Crystal & Case & Method & Remark & Stable charge state at the VBM of 4H-SiC [e] & Stable charge state for EF at the 4H-SiC conduction band minimum [e] \\
\hline
interstitial C near the interface of SiO2 on 4H-SiC(1-100) & 0.6 Å into the amorphous SiO2 from interface 2, bonded to 1 O + 1 Si at charge +2, bonded to 3 Si at charge -2 & hybrid DFT (HSE06) & one site in one model; shallow levels aren't counted; includes a wider rearrangement of the stack & 1 & -1 \\